Calculated properties

formula	symmetry	case	method	remark	result
reaction Rh(cyclo[CH2CHCHCHCHCH])(EtCp)* → Rh(EtCp)* + cyclo[CH2CHCHCHCHCH]* on Rh(100)	-	-	harmonic transition-state theory on RPBE//rev-vdW-DF2	the barrier may be far too high, as the path may not begin at the reactant's lowest pose	log10 of the backward rate constant in s⁻¹ (300 °C, per site at unit coverages) -0.4
orthorhombic silicon carbodiimide nitride (Si₂CN₄)	Aea2, orthorhombic	interstitial Ti (Tiᵢ)	HSE06	a lower state may be missing; a charge may not be stable; the carriers may be the host's own; this method missed its lab check	lowest stable charge -3 e
amorphous Si₃N₄ terminated with 4.3 F atoms and 4.3 NH groups per nm²	-	etch step (*N)3SiF + Cl(g) → (*N)2SiClF + *N• (Cl• breaking the Si-N back bond, from the Si side), one Si whose initial neighbour distances are F 1.58, N 1.73, N 1.77, N 1.80 Å, with the 1.80 Å bond the one that breaks, in a 1.16 nm² cell	rev-vdW-DF2//r2SCAN+rVV10	not checked against measurements; one patch of a glass that a learned potential made; one site of one small amorphous model; the surface is metastable, as it has a lower form; without the halogen atom's spin-orbit coupling	adsorption energy before reaction (negative if bound) -0.63 eV
adsorbate-free Ta (110) facet	-	Cl atom (bonded to 3 Ta of the surface) of the adsorbed product of the step HfCl4 → HfCl3* + Cl*, areal coverage of 0.81 per square nanometer	r2SCAN on r2SCAN+rVV10 geometries	the product may have lower forms	Bader charge of Cl (ground state) -0.72 e; Bader charge of Cl (with the core hole, counting its charge) -0.17 e; adsorbate's gain of Bader electrons with the core hole (which overstates the charge transfer) 0.50
hydroxylated (001) face of anatase-phase TiO₂ bearing 4.7 terminal OH groups per square nanometer	-	O atom (in C4H13N2OTi; bonded to H and Ti; donating an H bond to O) of the adsorbed product of the step O-Ti(NMe2)3* + OH → O-Ti(NMe2)2(OH)* + NMe2 (earlier: Ti(NMe2)4 binds at O-H and loses NMe2 as HNMe2), areal coverage of 0.78 per square nanometer	r2SCAN ΔSCF on r2SCAN+rVV10 geometries	not checked against measurements; the real surface's full reconstruction is left out; the product may have lower forms	core-level O 1s binding-energy shift (relative to O bonded to 2 H in gaseous H2O) -3.71 eV; initial-state part of the O 1s shift (relative to O bonded to 2 H in gaseous H2O) -0.16 eV; final-state (screening) part of the O 1s shift (relative to O bonded to 2 H in gaseous H2O) -3.55 eV
polar orthorhombic (Pca21) HfO₂ with Ba on 3.12% of the cation sites and Ta on 6.25% of the cation sites	-	fully relaxed, one Hf₂₉Ta₂BaO₆₄ special quasirandom structure (SQS), single-domain, x_1 along the long axis and x_3 along P, with P referenced to fluorite	r2SCAN	not checked against measurements	elastic constant C44 91 GPa; elastic constant C55 86 GPa; elastic constant C66 126 GPa
aqueous conversion of [In(CH2N5)2(OH)(H2O)3] (octahedral, singlet, ligand bound by 2 ring N) to [In(CH2N5)(CH3N5)(OH)2(H2O)2] (octahedral, singlet, ligand bound by 2 ring N, protonated at ring N)	-	balanced by liquid water; ligand, in any protonation state: 5-aminotetrazolate	ωB97M-V/SMD//B3LYP-D4 with 12 explicit outer waters and a learned potential's vibrations	not checked against measurements; unsure by about 10 kJ/mol	standard Gibbs energy change at 25 °C 10.0 kJ/mol
amorphous multicomponent oxide with In, Ga and Zn cations in a mole ratio of 1:1:4	-	In atom (bonded to 5 O; 3.81 Å from the defect) at an O vacancy holding one H (charge +1; as H on metal; the missing O was bonded to 1 In and 3 Zn; nearest metals Zn at 1.8 Å, Zn at 1.8 Å, Zn at 2.0 Å, In at 2.4 Å and Ga at 3.6 Å)	r2SCAN	such values missed their lab check, which had only other elements; a learned potential made the glass	quadrupole coupling C_Q of ¹¹⁵In 233 MHz; field-gradient asymmetry η 0.62
amorphous multicomponent oxide with In, Ga and Zn cations in a mole ratio of 4:2:3	-	metal with a share of the trapped electrons at an O vacancy holding one H (charge -1; with two electrons trapped on metals)	LAK on r2SCAN geometries	such values missed their lab check; a learned potential made the glass; most sites may ionize in a larger cell; most sites are probably less stable than at charge +1	size of the quadrupole coupling C_Q of ⁶⁷Zn (mean over 5 sites where that is Zn) 16.4 MHz; size of the quadrupole coupling C_Q of ⁶⁷Zn (lowest of 5 sites where that is Zn) 11.3 MHz; size of the quadrupole coupling C_Q of ⁶⁷Zn (highest of 5 sites where that is Zn) 26.5 MHz; scatter (1σ) of the size of the quadrupole coupling C_Q of ⁶⁷Zn (over 5 sites where that is Zn) 5.9 MHz
amorphous ternary oxide containing indium and zinc in a mole ratio of 1 to 2	-	O atom (bonded to 2 In and 2 Zn; 3.95 Å from the defect) at an O vacancy holding two H (charge 0; as two H on metals; the missing O was bonded to 2 In and 2 Zn; nearest metals In at 2.1 Å, Zn at 2.2 Å, Zn at 2.4 Å, In at 2.8 Å and Zn at 3.0 Å)	LAK on r2SCAN geometries	such values missed their lab check; a learned potential made the glass; includes a lasting rearrangement of the glass	quadrupole coupling C_Q of ¹⁷O 1.28 MHz
freestanding (011)-oriented ZrO₂ thin film 8 cation layers thick, cut from the ferroelectric orthorhombic Pca2_1 phase	-	in-plane lattice biaxially strained by -1.5%, c is the polar axis, negative face decorated with H⁺ and positive face with OH⁻, each at 1 per 37 Å²	HSE06 on r2SCAN+rVV10 geometries	not checked against measurements; the bare film is only metastable	energy change from the bare film (per pair of charges put on the faces, taking up H2O, negative if favorable) -3.169 eV
silicon (Si)	-	Cr-Zn pair (Crᵢ–Zn_Si), charge +1, spin 3/2, about C3v symmetry, nucleus: Cr with 1 Zn at 2.45 Å and 9 Si at 2.57 to 2.87 Å, part of the defect and with the most spin	HSE06	not checked against measurements; may be spin-contaminated	quadrupole coupling eQVzz/h of ⁵³Cr -0.12 MHz